Simulation summary

Crystal; System; Functional; Remark; Quadrupole coupling C_Q of ¹⁷O [MHz]; Field-gradient asymmetry η
a-InGaZnO4 at a low density of 5.53 g/cm³; "O atom (bonded to 1 In, 1 Ga and 1 Zn; 3.13 Å from the defect) at an O vacancy (charge +2; the missing O was bonded to 1 In and 3 Zn; nearest metals Zn at 2.1 Å, In at 2.2 Å, Zn at 2.7 Å, Zn at 2.8 Å and Ga at 3.3 Å)"; r2SCAN; "such values missed their lab check; a learned potential made the glass"; 5.79; 0.20